Computed values

With PBE0-D3(BJ)//ωB97X-D3(BJ), we obtain for the gas-phase dissociative electron attachment e⁻ + MoH2Cl4 → MoHCl4⁻ + H (remark: not checked against measurements; the neutral has a lower form) a thermodynamic threshold energy at 0 K of -2.03 eV.
With CCSD(T)//ωB97X-D3(BJ), we obtain for H atom elimination from SiH₂(NSi₂H₆) upon gas-phase electron capture to leave the SiH(NSi₂H₆)⁻ anion (remark: not checked against measurements) a thermodynamic threshold energy at 0 K of 1.50 eV.
With PBE0-D3(BJ)//ωB97X-D3(BJ), we obtain for the dissociative (e,2e) ionization of gas-phase TaCl₅(CO) to CO⁺ and neutral TaCl₅ (remark: not checked against measurements) a thermodynamic threshold energy at 0 K of 14.43 eV.
Calculations on the gas-phase dissociative electron attachment e⁻ + BMe(OH)2 → BMe(OH)⁻ + OH with CCSD(T)//ωB97X-D3(BJ) (remark: not checked against measurements) yield a thermodynamic threshold energy at 0 K of 6.07 eV.
Calculations on the gas-phase dissociative electron attachment e⁻ + PMe2 → PMe⁻ + CH3 with ωB97M-V//ωB97X-D3(BJ) (remark: not checked against measurements) yield a thermodynamic threshold energy at 0 K of 2.32 eV.
With ωB97M-V//ωB97X-D3(BJ), we obtain for the gas-phase dissociative electron attachment e⁻ + SiBr(NMe2) → Si(NMe2) + Br⁻ (remark: not checked against measurements) a thermodynamic threshold energy at 0 K of 0.60 eV.
With PBE0-D3(BJ)//ωB97X-D3(BJ), we obtain for the gas-phase dissociative ionization e⁻ + CF4 → CF3⁺ + F + 2 e⁻ a thermodynamic threshold energy at 0 K of 14.48 eV.
With CCSD(T)//ωB97X-D3(BJ), we obtain for the electron-induced loss of a singly charged fluorine cation from gas-phase CF₃CF₂CH₃ leaving neutral CH₃CF₂CF₂ and 2 free electrons (parent molecule: 1,1,1,2,2-pentafluoropropane) a thermodynamic threshold energy at 0 K of 22.74 eV.
With PBE0-D3(BJ)//ωB97X-D3(BJ), we obtain for the gas-phase dissociative ionization e⁻ + InMe2(OiPr) → InMe2⁺ + OiPr + 2 e⁻ (remark: not checked against measurements) a thermodynamic threshold energy at 0 K of 9.07 eV.
Calculations on the reaction SiCl₂(NiPr₂)(g) + e⁻ → SiCl₂(g) + NiPr₂⁻(g) with ωB97M-V//ωB97X-D3(BJ) (remark: not checked against measurements) yield a thermodynamic threshold energy at 0 K of 1.30 eV.
Calculations on the gas-phase dissociative ionization e⁻ + SnMe3(GeH3) → SnMe2(GeH3) + CH3⁺ + 2 e⁻ with ωB97M-V//ωB97X-D3(BJ) (remark: not checked against measurements) yield a thermodynamic threshold energy at 0 K of 12.65 eV.
With PBE0-D3(BJ)//ωB97X-D3(BJ), we obtain for the gas-phase dissociative ionization e⁻ + Fe(CO)4(SMe2) → Fe(CO)4 + Me2S⁺ + 2 e⁻ (remark: not checked against measurements; the double hybrid and the other functionals disagree; a ground state's spin is unsure) a thermodynamic threshold energy at 0 K of 9.62 eV.